Calculated properties

GGA-PBEsol run on Ge2 Pt2 Zn3 (P63/mmc, hexagonal), Al at the Zn position (Al_Zn) (9-fold site), 1 in every 18 substituted finished: substitution energy = -0.6 eV
r2SCAN meta-GGA run on Ag2 Al2 Cu1 (R3m, rhombohedral), Pd at the Cu position (Pd_Cu), 1 in every 7 substituted finished: substitution energy = -1.1 eV